PBEsol ΔSCF on r2SCAN+rVV10 geometries predicts that an O atom (bonded to C, and to Hf of the surface) of intact adsorbed benzaldehyde on hydroxylated monoclinic HfO2(-111), with 2.3 terminal OH and 2.3 bridging OH per nm² (coverage 0.76 per nm²) (remark: its lab check passed, but had no case like this) has an O 1s core-electron binding energy (CEBE) from the adsorbate-free substrate's vacuum level on a scale anchored to one measured line of 537.98 eV and a ΔE$_B$(O 1s) relative to the substrate line of 2.63 eV.
optB88-vdW//r2SCAN+rVV10 predicts that H2 adsorbed on a full inhibitor layer of acetic acid (bound by AcOH + OH* → C2H3O2* + H2O; 3.4 per nm²) on OH-terminated amorphous SiO$_2$ (4.1 OH nm⁻²) (1.45 nm² of surface per supercell) (remark: r2SCAN+rVV10 missed its lab check on layers' densities and losses; one patch of a glass that a learned potential made; the slab has a lower form) has a molecular E$_{ads}$, negative for exothermic adsorption of -0.16 eV.
r2SCAN + Boltzmann transport with a constant relaxation time predicts that Heusler InAu$_2$Lu (DFT-r2SCAN optimised crystal structure) (remark: this method missed its lab check on Hall coefficients for a constant mean free path; the mean Hall coefficient's sign depends on the scattering that is assumed) has a weak-field ordinary Hall coefficient at 295 K of -0.136 ×10⁻¹⁰ m³/C.
ωB97X-D3(BJ) gives gaseous nPrCHO (name: butanal) a smallest carbon-hydrogen bond distance of 1.101 Å, a greatest internuclear distance among the carbon–hydrogen bonds of 1.120 Å, a minimum C-C bond length of 1.509 Å, a d$_{max}$(C–C bond) of 1.527 Å and a C-O bond distance of 1.207 Å.
HSE06 on r2SCAN geometries gives an O atom (bonded to 1 In, 1 Ga and 2 Zn; 2.87 Å from the defect) at an O vacancy holding one H (charge +1; as H on metal; the missing O was bonded to 2 Ga and 2 Zn; nearest metals Zn at 1.6 Å, Zn at 2.2 Å, Ga at 2.3 Å, Ga at 2.6 Å and Ga at 3.5 Å) in InGaZnO$_4$ quenched into the amorphous state at 3 K ps⁻¹ (remark: such values missed their lab check; a learned potential made the glass) an electric quadrupole coupling constant C_Q of the O-17 nucleus of -3.07 MHz.
HSE06 hybrid DFT gives a Si dangling bond bonded to two O atoms and one Si atom near the interface between SiO$_2$ and Si(110) (1.4 Å into the amorphous SiO2 from interface 1, total charge 0, reaction: Si• + H2O → Si-OH + H) (remark: one path at one site in one model; the released atom ends up bonded, not free; an end point may not be fully relaxed; more than one step, with one saddle converged; the path dips below its start; not checked against measurements) an activation barrier in the forward direction of 0.53 eV.
PBEsol (partly with r2SCAN force constants) + T-matrix and Boltzmann transport gives a substitutional niobium impurity at the gallium site (NbGa) in monoclinic gallia (octahedral Ga site, +2 charge state, free-carrier scattering neglected, defect concentration 1×10²⁰ cm⁻³, directionally averaged) (remark: the same calculation in r2SCAN missed its lab check on dopants that give free carriers) a κ$_L$ (300 K, defect mass perturbation only) of 16.8 W/(m·K).
DFT (PBEsol) gives Al_6 on clean InP(110) (most stable configuration found, no reaction with the surface) (remark: the same calculation in r2SCAN+rVV10 missed its lab check; may include a change of the surface itself; rests on an intact structure that is metastable against reacting with the surface; the flat form isn't level) an E$_b$ = [n E$_{adatom}$/slab − E$_{cluster}$/slab − (n − 1) E$_{slab}$]/n of 0.51 eV, a reaction energy for cluster(N) → cluster(N−1) + isolated adatom, all adsorbed of 0.85 eV, an energy per metal atom referenced to the bulk phase of the metal of 0.61 eV, an E$_b$ = (E$_{slab}$ + n E$_{atom}$ − E$_{cluster}$/slab)/n of 3.20 eV, a splitting energy into 4-atom + 2-atom adsorbed clusters of 1.08 eV and a splitting energy into 3-atom + 3-atom adsorbed clusters of 1.25 eV.
B2GP-PLYP-D3(BJ)//ωB97X-D3(BJ) predicts that the TiF$_4$ + NH$_3$ dissociation channel of the isolated TiF$_4$(NH$_3$) molecule (remark: not checked against measurements) has a dissociation energy at 0 K of 0.77 eV.
HSE06-D3//r2SCAN+rVV10 predicts that Me3In on the clean (10$\bar{1}$0) face of GaN (non-dissociative adsorption, θ = 1.01 nm⁻²) (remark: not checked against measurements; at best metastable, as a reacted form is lower in r2SCAN+rVV10) has an E$_{ads}$ (negative for stable adsorption) of -1.92 eV.
r2SCAN+rVV10 gives the band of the antisymmetric N-H stretch of NH2 bonded to Si (one mode per cell) at the reacting site after the step N-H* + MoF6 → N-MoF5* + HF on β-Si$_3$N$_4$(0001) functionalized with NH$_2$ at 6.0/nm² and NH at 6.0/nm² (computational cell 1.5 nm² in area) (remark: the product may have lower forms) an average length of the stretching bonds of 1.012 Å and a Cartesian harmonic force constant k coupling the two atoms along their bond of 41.7 eV/Å².
rev-vdW-DF2 gives the elementary step SiCl$_3$N(CH$_3$)$_2$* + * → SiCl$_2$N(CH$_3$)$_2$* + Cl* on C54-TiSi$_2$(111) with Si termination (remark: not checked against measurements) a ΔE$_{rxn}$ (species adsorbed separately) of -0.85 eV.